Q: What does DFT-LDA give for Ca2Pd2In in Immm, no. 71?
A: The density of states within about 0.2 eV of the Fermi level is 0.563 states/eV per atom.